With rev-vdW-DF2, we obtain for CN adsorbed on the Co (0001) facet a q_ads (Bader) of -0.94 e, a ΔΦ_ads at an area of 0.85 nm² per adsorbate of 0.12 eV and an ω_max of the adsorbate (harmonic) of 1524 cm^-1.
Calculations on Ru(Me-amd)2 adsorbed on Al-terminated RuAl(100) (Me-amd: N,N'-dimethylacetamidinate) with rev-vdW-DF2 yield a q_ads (Bader) of -2.19 e, a ΔΦ_ads at an area of 1.61 nm² per adsorbate of -0.60 eV and an ω_max of the adsorbate (harmonic) of 3077 cm^-1.
With r²SCAN+rVV10, we obtain for SiH₃/hydroxylated m-HfO₂(1̄11), OH density 2.3 nm⁻² terminal and 2.3 nm⁻² bridging (molecular adsorption, coverage 0.76 nm⁻²) an adsorbate net charge from Bader analysis of 0.92 e, an adsorption-induced change in vacuum level, ΔE_vac of 0.17 eV and an absolute net spin population of the adsorbate from Hirshfeld analysis of 0.00 μ_B.
With r²SCAN+rVV10, we obtain for N2O adsorbed on bare amorphous InGaZnO4 (coverage 0.86 per nm², intact) (remark: one small patch, and a learned potential made the glass) an adsorbate net charge from Bader analysis of 0.03 e and an adsorption-induced change in vacuum level, ΔE_vac of -0.52 eV.